DFT results

As substituting for Si at the Σ5 (210)[001] symmetric tilt grain boundary in diamond-cubic Si (substituting for Si on the boundary plane, charge +1, one solute atom per 0.99 nm²) was studied in DFT-r2SCAN (remark: not checked against measurements; no finite-size charge correction), where its impurity segregation energy with respect to the substitutional position in bulk Si (negative = attractive) equals -0.08 eV.